First-principles data

## titanium vanadium oxide (TiVO3) in R3c
RPA@r2SCAN results
remark: not the ground state
mixing enthalpy with respect to R-3c V2O3 and R-3c Ti2O3: -25.18 meV/atom